Simulation summary

- La3O3(AsO4) in C2/m: r2SCAN 4p orbital population per As atom (occupied states) 1.2, DOS-weighted average of E − E<sub>VBM</sub> over occupied As 4p states -4.62 eV, 2p orbital population per O atom (occupied states) 4.8, DOS-weighted average of E − E<sub>VBM</sub> over occupied O 2p states -1.63 eV
- Ti<sub>2</sub>Cu<sub>4</sub>GaAl in P4/mmm, No. 123: r2SCAN unscreened free-carrier plasma energy ħω_p 4.72 eV, lowest bulk plasmon energy 15.29 eV, solar absorptance α<sub>s</sub> (opaque) 51 %, T<sub>lum</sub> (film thickness 10 nm) 40 %, hyperbolic window width 0.00 eV, average imaginary part of the interband relative permittivity (800–2500 nm) 16
- EuPdH<sub>3</sub> in Pm-3m, No. 221: r2SCAN volume-normalized absorption cross section of a small nanosphere in water (400–700 nm) 31 μm²/μm³, volume-normalized absorption cross section of a small nanosphere in water (700–1350 nm) 19 μm²/μm³
- Ra2MnWO6 in Fm-3m: r²SCAN+U Ra-site V<sub>zz</sub> 0.00 ×10²¹ V/m², Mn-site V<sub>zz</sub> 0.00 ×10²¹ V/m², W-site V<sub>zz</sub> -0.03 ×10²¹ V/m², asymmetry parameter η of the W EFG tensor 0.00, O-site V<sub>zz</sub> 2.83 ×10²¹ V/m², asymmetry parameter η of the O EFG tensor 0.00